According to DFT (r2SCAN), LaPS$_4$ (space group I4$_1$/acd) has a r2SCAN gap without the coupling of 2.88 eV.
According to DFT (r2SCAN), C$_7$H$_{16}$AgB$_{11}$N$_4$ (space group P$\bar{1}$) has a r2SCAN gap without the coupling of 4.65 eV.
At the DFT (r2SCAN) level, BaGaBi (space group P3m1) shows a r2SCAN gap without the coupling of 0.32 eV.
At the DFT (r2SCAN) level, CdBeSe$_2$ (space group Pmn2$_1$) shows a r2SCAN gap without the coupling of 1.93 eV.
At the DFT (r2SCAN) level, Ca$_4$CuP$_3$ (space group P6$_3$/mmc) shows a r2SCAN gap without the coupling of 0.87 eV.
At the DFT (r2SCAN) level, monoclinic Tl2CeGeSe4 (space group P2/m, monoclinic) shows a r2SCAN gap without the coupling of 0.33 eV.
At the DFT (r2SCAN) level, BaCdSbI (space group R$\bar{3}$m) shows a r2SCAN gap without the coupling of 0.46 eV.
According to DFT (r2SCAN), YInTeSe (space group R3m) has a r2SCAN gap without the coupling of 0.61 eV.
According to DFT (r2SCAN), CsLiCl$_2$ (space group C2/c) has a r2SCAN gap without the coupling of 6.06 eV.
At the DFT (r2SCAN) level, SiAs$_4$Te$_7$ (space group P$\bar{3}$m1) shows a r2SCAN gap without the coupling of 0.17 eV.
At the DFT (r2SCAN) level, MgZnTeSe (space group R3m) shows a r2SCAN gap without the coupling of 2.22 eV.
According to DFT (r2SCAN), Rb$_2$HfIBr$_5$ (space group I4mm) has a r2SCAN gap without the coupling of 3.02 eV.
At the DFT (r2SCAN) level, C$_{14}$H$_{18}$MgO (space group C2/c) shows a r2SCAN gap without the coupling of 4.35 eV.
According to DFT (r2SCAN), C11H6O4 (space group P-1) has a r2SCAN gap without the coupling of 3.15 eV.
According to DFT (r2SCAN), SiP$_4$H$_8$ (space group P2$_1$/c) has a r2SCAN gap without the coupling of 3.64 eV.
At the DFT (r2SCAN) level, KBa$_2$AcF$_8$ (space group I$\bar{4}$m2) shows a r2SCAN gap without the coupling of 7.38 eV.
According to DFT (r2SCAN), C$_{10}$H$_{10}$Li$_2$O$_8$S$_2$ (space group P2$_1$/c) has a r2SCAN gap without the coupling of 3.14 eV.
At the DFT (r2SCAN) level, C$_{10}$H$_{18}$O$_4$S$_2$ (space group P2$_1$/c) shows a r2SCAN gap without the coupling of 4.82 eV.
According to DFT (r2SCAN), Cu$_6$Br$_5$Cl (space group P3m1) has a r2SCAN gap without the coupling of 1.40 eV.
According to DFT (r2SCAN), C$_{17}$H$_{12}$N$_2$ (space group P$\bar{1}$) has a r2SCAN gap without the coupling of 2.91 eV.
At the DFT (r2SCAN) level, C$_9$H$_{13}$FN$_6$O$_3$ (space group P$\bar{1}$) shows a r2SCAN gap without the coupling of 3.26 eV.
According to DFT (r2SCAN), Ag$_3$BiS$_3$ (space group R3c) has a r2SCAN gap without the coupling of 1.12 eV.
According to DFT (r2SCAN), C$_{14}$H$_{12}$N$_2$O$_3$S (space group P$\bar{1}$) has a r2SCAN gap without the coupling of 2.54 eV.
At the DFT (r2SCAN) level, AgZnVO$_4$ (space group I$\bar{4}$) shows a r2SCAN gap without the coupling of 2.49 eV.